DFT results

formula	system	theory	remark	most stable defect charge state with the Fermi energy at the amorphous InGa3Zn2O8 valence-band edge [e]	defect charge state with the Fermi level at the conduction band edge of amorphous InGa3Zn2O8 [e]
interstitial O near the interface of amorphous HfO2 on amorphous InGa3Zn2O8	0.7 Å into the amorphous HfO2 from interface 1, bonded to 2 O at charge +2, bonded to 2 Hf + 2 Zn at charge -2	r2SCAN meta-GGA	one site in one model; shallow levels aren't counted; includes a wider rearrangement of the stack	2	-2